Computed values

Compound  Space group  System  Method  Remark  Result
tetragonal Fe2B  I4/mcm, #140  Cd_Fe, substitution level 1/16  r2SCAN  -  substitution energy 2.8 eV
ullmannite-type IrSbSe  P213  (001) surface, 9.3 Å film  r2SCAN  -  electron affinity 4.7 eV
La8Ag2Al  C2/m  (010) surface, 7.7 Å film  PBEsol  doubtful: the cells may differ in a second way, such as a distortion that only some of them made, so their differences needn't come from the stated change  density of states within about 0.2 eV of the Fermi level 1.440 states/eV per atom
orthorhombic H4Hg2N2BrCl  Pmm2, #25  -  HSE06+D3  -  elastic Debye temperature 174.9 K
TaWSSe3  Cm  Sb substituting for Se (site 1 of 6), 1 in 12  BEEF-vdW  -  density of states within about 0.4 eV of the Fermi level 0.325 states/eV per atom
(11-20)-oriented rhombohedral ordered Mg0.5Cd0.5S0.5Te0.5 surface  R3m, #160  slab thickness = 8.6 Å  r2SCAN+D3(BJ)-ATM  -  ionization potential 5.8 eV
tetragonal YAu4Ag2  I4/mmm, #139  -  r2SCAN-L  -  density of states within about 0.4 eV of the Fermi level 0.446 states/eV per atom
(100)-oriented orthorhombic Fe5Ir surface  Cmmm, #65  slab thickness = 4.0 Å  PBEsol+SOC  -  work function 4.9 eV
Co4Ni3Pt2Cu  Cm  -  PBEsol  -  formation energy 0.0 eV/atom
rhombohedral LaIr4Se8  R-3m, #166  P_Se (site 1 of 2), substitution level 1/16  r2SCAN  -  density of states within about 0.4 eV of the Fermi level 0.311 states/eV per atom
Sc6MnAs2  -  (10-10) film, about 12 Å thick, orientation given in the ordered crystal's axes, with titanium in place of the outermost scandium  r2SCAN  -  theoretical band gap 0.0 eV
1T-HfTe2  -  Pb_Hf, substitution level 1/9  r2SCAN+rVV10  -  substitution energy 3.1 eV